[LAK on r2SCAN geometries] amorphous InGaZnO4 cooled from the melt at 3 K/ps, Zn atom (bonded to 5 O; 3.89 Å from the defect) at an O vacancy (charge +2; the missing O was bonded to 2 In, 1 Ga and 1 Zn; nearest metals Zn at 2.0 Å, In at 2.4 Å, Ga at 2.6 Å, In at 2.8 Å and Zn at 3.2 Å) (remark: such values missed their lab check; a learned potential made the glass): quadrupole coupling C_Q of ⁶⁷Zn = -30.2 MHz